Simulation summary

Within HSE06, a Cu_Pd center (next to 8 Pd and 4 W) in intermetallic WPd₇ (space group I4/mmm) (7.14% Cu) is found to have a density of states within about 0.4 eV of the Fermi level of 0.584 states/eV per atom.
The (101) surface of Hf4MoGe3 (space group I4/mcm) (4.7 Å film) was studied in r²SCAN, where its mean distance to the nearest neighbour equals 2.653 Å, its distance between the film's outermost nuclei equals 3.266 Å and its shortest distance between two atoms equals 2.472 Å.
Within revTPSS, CuAgB₂C₈N₈ (space group F4̄3m) is found to have an electron effective mass of 4.21 electron masses.
Within r2SCAN+rVV10, the (100) surface plane of InGaWO₆ (indium gallium tungsten oxide) (space group P4̄2₁m) (7.0 Å film) (remark: doubtful: the cells may differ in a second way, such as a distortion that only some of them made, so their differences needn't come from the stated change) is found to have an electron affinity of 5.16 eV.
A Zr_Sr center in SrCuCrAs₂ (strontium copper chromium arsenide) (space group I4̄m2) (1 in 5) was studied in r²SCAN, where its density of states within about 0.4 eV of the Fermi level equals 0.356 states/eV per atom, its spin polarisation near the Fermi level equals 82.48 %, its net spin moment of the cell equals 17 μB and its largest spin moment on one atom equals 3.500 μB.
Mg₆Cd₁₅Sb₂Te₁₉ (space group P1) (far pair) was studied in BEEF-vdW (remark: doubtful: it includes the strain energy of another functional's geometry), where its interaction energy of the pair (negative for attraction) equals 0.479 eV.
Within AM05, Au substituting for Cu (next to 3 In and 6 Y) in YCuIn (space group P31m) (1 in 9) is found to have a density of states within about 0.4 eV of the Fermi level of 0.481 states/eV per atom.
A neutral Vac_Te center (site 2 of 3) in Cd₂Hg₂STe₃ (space group Pmm2) (32-atom cell, from the pure elements) was studied in LDA (remark: doubtful: it includes the strain energy of another functional's geometry), where its formation energy equals 2.01 eV.
Within rVV10, a 2D form of Sn₃GeS₄Se₄ (space group Pm) (1 layer) is found to have a formation energy of -0.23 eV per atom.
The (001) surface plane of La₃Ni₂Si₃ (lanthanum nickel silicide) (space group Cmcm) (7.6 Å film) was studied in PBEsol, where its work function equals 3.81 eV.
A slab model of the (100) surface of intermetallic TiMn₂Ga₃ (about 8 Å thick ({110} on the underlying tetragonal axes), with Sn for the outermost Ga) was studied in SOGGA, where its magnetic moment equals 0.85 μB per atom.
intermetallic Pt₃PdNi₄(110) surface (space group P4mm) (7.6 Å film) was studied in PBEsol, where its work function equals 5.33 eV.
S substituting for Br (site 2 of 3) in CuFeBr3I (space group P1) (1 in 12) was studied in PBEsol, where its substitution energy equals 1.23 eV.
A slab model of the (100) surface of YMnFeGe₂ (yttrium manganese iron germanide) (about 8 Å thick) was studied in PBEsol, where its calculated band gap equals 0.00 eV.
La₂CoRhO₆ (lanthanum cobalt rhodium oxide) (space group R3̄) was studied in HISS, where its magnetic moment equals 0.40 μB per atom.
Within PET-OMAD-S (machine-learned potential), ordered W₀.₅Mo₀.₅Al(110) surface (space group P4mm) (6.8 Å film) is found to have a surface energy of 2.18 J/m².
Within MACE-MPA-0 (machine-learned potential), La₃Li₃Bi₂Sb₂ (lanthanum lithium bismuth antimonide) (space group I4̄) is found to have a bulk modulus of 40 GPa.
intermetallic Ti₆AlPb (space group P3̄m1) was studied in PBEsol, where its formation energy equals -0.19 eV per atom.
GaAl₂B₂P₂N₃ (space group Cm) was studied in r²SCAN, where its mean distance from N to its nearest neighbour equals 1.681 Å and its mean distance from P to its nearest neighbour equals 1.962 Å.
Within LDA, a slab model of the (010) surface of Li₂TlCl₃ (lithium thallium chloride) (about 8 Å thick (on the ordered crystal's own axes), with Rb for the outermost Tl) is found to have an electron affinity of 2.14 eV.
Within PBEsol, intermetallic MnPd₅ (space group C2/m) (remark: not the ground state) is found to have a Poisson's ratio (Hill average) of 0.355, a longitudinal speed of sound in a polycrystal of 4.865 km/s, a transverse speed of sound in a polycrystal of 2.308 km/s and an elastic Debye temperature of 317.5 K.
Within r2SCAN+rVV10, a Ti_Bi center in LaBiAl₂O₆ (lanthanum bismuth aluminum oxide) (space group R3) (1 in 4) is found to have a net spin moment of the cell of 1 μB and a largest spin moment on one atom of 0.804 μB.
MgSnIn₄S₈ (magnesium tin indium sulfide) (space group R3m) was studied in r2SCAN+rVV10, where its density of states within about 0.4 eV of the Fermi level equals 0.161 states/eV per atom.
A Si_B center in BaBOF₃ (space group P2₁/c) (1 in 8) was studied in r2SCAN+rVV10 (remark: doubtful: the cell isn't fully relaxed), where its net spin moment of the cell equals 1 μB and its largest spin moment on one atom equals 0.121 μB.